Within r2SCAN meta-GGA, CaIrIn2Al2 in Pmma is found to have an avg. Bader charge (Ca) of 1.36 e, an avg. Bader charge (Ir) of -3.56 e, an avg. Bader charge (In) of -0.27 e and an avg. Bader charge (Al) of 1.37 e. CsAg3ZrTe4 in P21/m was studied in r2SCAN+rVV10, where its avg. Bader charge (Cs) equals 0.82 e, its avg. Bader charge (Ag) equals 0.08 e, its avg. Bader charge (Zr) equals 1.68 e and its avg. Bader charge (Te) equals -0.69 e. LiTiCoSi in F-43m was studied in r2SCAN meta-GGA, where its avg. Bader charge (Li) equals 0.81 e, its avg. Bader charge (Ti) equals 1.27 e, its avg. Bader charge (Co) equals -1.22 e and its avg. Bader charge (Si) equals -0.86 e. C12H12BF2N3O in P-1 was studied in r2SCAN+rVV10, where its avg. Bader charge (C) equals 0.33 e, its avg. Bader charge (H) equals 0.07 e, its avg. Bader charge (B) equals 2.45 e, its avg. Bader charge (O) equals -1.36 e, its avg. Bader charge (N) equals -1.37 e and its avg. Bader charge (F) equals -0.86 e. Within r2SCAN meta-GGA, Ca2AlTiO6 in P21/c is found to have an avg. Bader charge (Ca) of 1.62 e, an avg. Bader charge (Al) of 2.60 e, an avg. Bader charge (Ti) of 2.34 e and an avg. Bader charge (O) of -1.36 e. Within r2SCAN meta-GGA, Ba3Cu4Si4 in C2/m is found to have an avg. Bader charge (Ba) of 1.22 e, an avg. Bader charge (Cu) of -0.32 e and an avg. Bader charge (Si) of -0.60 e. Within r2SCAN+rVV10, IrTe2Cl in R3m is found to have an avg. Bader charge (Ir) of -0.40 e, an avg. Bader charge (Te) of 0.44 e and an avg. Bader charge (Cl) of -0.48 e. Hf3Cu4Si6 in I4/mmm was studied in r2SCAN meta-GGA, where its avg. Bader charge (Hf) equals 1.55 e, its avg. Bader charge (Cu) equals -0.28 e and its avg. Bader charge (Si) equals -0.59 e. Within r2SCAN+rVV10, Rb2ZrTiS5 in Cmc21 is found to have an avg. Bader charge (Rb) of 0.82 e, an avg. Bader charge (Zr) of 2.12 e, an avg. Bader charge (Ti) of 1.79 e and an avg. Bader charge (S) of -1.11 e. Within r2SCAN meta-GGA, Pu2TcPt3Si4 in P-4m2 is found to have an avg. Bader charge (Pu) of 1.54 e, an avg. Bader charge (Tc) of -0.49 e, an avg. Bader charge (Pt) of -1.91 e and an avg. Bader charge (Si) of 0.79 e. Cs3Rb4NaCl8 in R-3m was studied in r2SCAN+rVV10, where its avg. Bader charge (Cs) equals 0.84 e, its avg. Bader charge (Rb) equals 0.85 e, its avg. Bader charge (Na) equals 0.91 e and its avg. Bader charge (Cl) equals -0.86 e. Within r2SCAN+rVV10, Ge8Se7S in P-1 is found to have an avg. Bader charge (Ge) of 0.70 e, an avg. Bader charge (Se) of -0.68 e and an avg. Bader charge (S) of -0.86 e.